H at an interstitial site near the interface between the WS2 monolayer and its amorphous HfO2 overlayer, ML WS2, d = 0.4 Å from interface 1, coordinated by 1 O for q = +1 and by 1 Hf for q = -1; HSE06+D3(BJ) (remark: one site in one model; a metastable level; its depth differs with its charge; this method missed its lab check); trap level E_t(0/-1) measured from E_V of the WS2 monolayer 0.54 eV; (0/-1) defect level below E_C of 1L WS2 1.53 eV; 0/-1 CTL referenced to the VBM of amorphous HfO2 1.79 eV; E_C − E_t (0/-1, a-HfO2) 3.76 eV